DFT results

We ran GGA-PBEsol on ScCd (Pm-3m) (on the lattice of ScRu) and found that its DOS within ~0.2 eV of E<sub>F</sub> is 1.261 states/eV per atom, its mean carrier speed at the Fermi energy is 2.822 10⁵ m/s, its polarization-averaged intraband plasma energy is 4.796 eV and its ρ<sub>0λ</sub> averaged over transport directions is 7.673 10⁻¹⁶ Ω m².